## Sc3AlGa2N6 (scandium aluminum gallium nitride) in C2/m
r²SCAN0 results
remark: doubtful: it includes the strain energy of another functional's geometry
ScGaN2–ScAlN2 mixing energy (R-3m endmembers as reference): 3.585 meV atom⁻¹